At the r2SCAN level, the Ca2Rh3Al5 (100) surface (Ibam) shows an E_vac − EF of 2.84 eV.

According to r2SCAN, the Nb5Ga13 (110) surface (Cmmm) has an E_vac − EF of 4.34 eV.

At the r2SCAN level, the Ti3SnN2 (0001) surface (P63/mmc) shows an E_vac − EF of 4.89 eV.

According to r2SCAN+rVV10, the Ba2F5 (010) surface (Ibam) has an E_vac − EF of 7.87 eV.

At the r2SCAN level, the NiPdP (20-21) surface (P-62m) (non-spin-polarized) shows an E_vac − EF of 4.85 eV.

At the r2SCAN level, the (10-10) surface of MgNbN2 (P63/mmc) shows an E_vac − EF of 3.59 eV.

According to r2SCAN, the LaMnSi2 (150) surface (Cmcm) has an E_vac − EF of 3.62 eV.

According to r2SCAN, the Ti2Be3Zn (10-10) surface (P63/mmc) has an E_vac − EF of 3.79 eV.

At the r2SCAN level, the beta′-MgAg (211) surface shows an E_vac − EF of 3.68 eV.

According to r2SCAN, the Fe5Sn (010) surface (C2/m) has an E_vac − EF of 4.50 eV.

At the r2SCAN level, the HfZr4TiSi4 (130) surface (P4/m) shows an E_vac − EF of 3.86 eV.

According to r2SCAN, the (231) surface of Co4Al (I4/m) has an E_vac − EF of 4.70 eV.

According to r2SCAN, the (01-13) surface of CuHf6N4 (P-3m1) has an E_vac − EF of 3.24 eV.

At the r2SCAN level, the V3B2 (111) surface (P4/mbm) shows an E_vac − EF of 4.62 eV.

At the r2SCAN+rVV10 level, the Y2C2Te (31-1) surface (C2/c) shows an E_vac − EF of 3.23 eV.

At the r2SCAN+rVV10 level, the Sc4TaN5 (101) surface (C2/m) shows an E_vac − EF of 2.18 eV.

At the r2SCAN level, the Lu2Au2Sn (111) surface (P4/mbm) shows an E_vac − EF of 3.74 eV.

According to r2SCAN+rVV10, the Cu3Au-type ScIr3 (110) surface has an E_vac − EF of 4.50 eV.

At the r2SCAN level, the Fe3Al2Ge (10-10) surface (P-3m1) shows an E_vac − EF of 4.43 eV.

According to PBEsol, the L21 Fe2VAl (210) surface (non-spin-polarized) has an E_vac − EF of 4.33 eV.

At the r2SCAN+rVV10 level, the 1T-germanium ditelluride (0001) surface (P-3m1) shows an E_vac − EF of 5.10 eV.

At the r2SCAN level, the YTi4N6 (130) surface (Cmcm) shows an E_vac − EF of 2.88 eV.

At the r2SCAN level, the Sc2W3Si4 (100) surface (Pnma) shows an E_vac − EF of 3.78 eV.

According to r2SCAN, the TaNbTc2 (110) surface (Fm-3m) has an E_vac − EF of 4.61 eV.